Computed values

SnHfS2Se2 (P-3m1, No. 164) was studied in r2SCAN+D3(BJ), where its volume per atom equals 24.1 Å³ per atom.